Computed values

Q: What does r²SCAN give for the orthorhombic silver copper sulfide(010) surface (Pnma) (remark: perhaps lowered by a distortion)?
A: The surface energy is 0.33 J m⁻².

Task: estimate the r2SCAN+rVV10 result for the cubic ordered Hg$_{0.25}$Zn$_{0.75}$Se(210) surface (P$\bar{4}$3m).
Answer: surface energy 0.54 J m⁻²